Calculated properties

SevenNet-l3i5 (machine-learned potential) run on TiTaSi4 (F222), -3% biaxial strain in the (001) plane finished: volume = 13.9 Å³/atom